DFT-PBEsol run on orthorhombic ordered MgS0.25Te0.75 (Pmn2_1, No. 31), As substitutional on S, on 1 of 4 sublattice sites finished: computed widest gap near the Fermi level = 1.845 eV, computed gap between filled and empty levels = 0.208 eV
hybrid DFT (HSE06) run on (001) monoclinic Pb2SeO4F2 surface (C2/c, No. 15), 8.3 Å thick film finished: computed band gap = 5.20 eV
DFT (r2SCAN) run on SnGe (Cm), neutral Ge-on-Sn antisite (next to 3 Ge and 1 Sn), 36-atom cell finished: density of states within about 0.4 eV of the Fermi level = 0.076 states/eV per atom
DFT (r2SCAN) run on Co7Al (Fm-3m), Ir substituting for Co (next to 12 Co), 1 in 28 finished: lattice constant a = 7.112 Å, mean distance from the doped site to its 12 nearest neighbours = 2.548 Å, change in volume per atom = 1.187 %
PET-OMAD-S (machine-learned potential) run on (100) tetragonal Pb3SeTe2 surface (P4/nmm, No. 129), 11.3 Å thick film finished: surface energy = 0.41 J/m2
optB88-vdW run on YIrSn (Pnma), Pt substituting for Ir, 1 in 8 finished: density of states within about 0.4 eV of the Fermi level = 0.575 states/eV per atom
hybrid DFT (HSE06) run on Ru6IrAg (P4/mmm), Pt substituting for Ag, 1 in 4 finished: density of states within about 0.4 eV of the Fermi level = 0.836 states/eV per atom
EV93 run on Zr2VSe6, Br substitutional on Se in a sheet, on 1 of 24 sublattice sites (remark: doubtful) finished: net spin moment of the cell = 5.34 μB
r2SCAN+D3(BJ)-ATM run on D019 Ti3Sn, In substitutional on Sn, on 1 of 6 sublattice sites finished: density of states within about 0.4 eV of the Fermi level = 1.076 states/eV per atom
HSE12s run on (110) tetragonal MnSn4Te5 surface (I4, No. 79), 13.8 Å thick film (remark: not the ground state) finished: electron affinity = 3.72 eV
hybrid DFT (HSE06) run on (110) orthorhombic Cs2Pd3S4 surface (Fmmm, No. 69), 10.8 Å thick film (remark: doubtful: the run may have ended in a false, metastable or unconverged electronic or spin state) finished: work function = 4.12 eV
hybrid DFT (HSE06) run on (100) tetragonal Fr2NbSeBr5 surface (I4mm, No. 107), 3.8 Å thick film finished: computed band gap = 2.62 eV